{"compound": "Hf1 Pt1 S5 Te1 Zr1", "space_group": "Cm", "method": "rVV10", "electronic density of states near the Fermi level (within about 0.4 eV) [states/eV per atom]": 0.357, "ΔH_mix relative to HfZrPtS₆ (Cm) and HfZrPtTe₆ (Cm) [meV atom⁻¹]": 10.29}
{"compound": "TaIr2", "space_group": "P2/m", "method": "r2SCAN", "electronic density of states near the Fermi level (within about 0.4 eV) [states/eV per atom]": 0.458}
{"compound": "Zr4Fe4AlGa", "space_group": "C2/m", "method": "OFR2", "electronic density of states near the Fermi level (within about 0.4 eV) [states/eV per atom]": 0.836}
{"compound": "As1 La6 P3 Se2", "space_group": "C2", "method": "r2SCAN+SOC", "electronic density of states near the Fermi level (within about 0.4 eV) [states/eV per atom]": 0.333}
{"compound": "Ga1 In5 S8", "space_group": "I4̄", "system": "uniaxial [110] strain of +2%", "method": "LDA", "electronic density of states near the Fermi level (within about 0.4 eV) [states/eV per atom]": 0.260}
{"compound": "O3-NaTiO₂", "method": "PBEsol", "electronic density of states near the Fermi level (within about 0.4 eV) [states/eV per atom]": 0.475}
{"compound": "Al2 Ir6 Zn3 Zr1", "space_group": "Immm", "method": "HSE06", "electronic density of states near the Fermi level (within about 0.4 eV) [states/eV per atom]": 0.171, "max. Γ phonon freq. (computed cell) [cm⁻¹]": 326.8}
{"compound": "Hf1 Rh2 Zn1", "space_group": "Immm", "method": "HSE06", "electronic density of states near the Fermi level (within about 0.4 eV) [states/eV per atom]": 0.167}
{"compound": "Ba1 I1 Pt1 Sr1", "space_group": "P2₁/m", "method": "WC", "electronic density of states near the Fermi level (within about 0.4 eV) [states/eV per atom]": 0.440}
{"compound": "Hf4AlPb", "space_group": "I422", "method": "MS-B86bl", "electronic density of states near the Fermi level (within about 0.4 eV) [states/eV per atom]": 0.677}
{"compound": "Mo3 S5 Sn1 Te3", "space_group": "P3m1", "method": "rVV10", "remark": "doubtful", "electronic density of states near the Fermi level (within about 0.4 eV) [states/eV per atom]": 0.253}
{"compound": "Ga1 Hf3 Ni6 Zn2", "space_group": "Immm", "method": "HSEsol", "electronic density of states near the Fermi level (within about 0.4 eV) [states/eV per atom]": 0.477}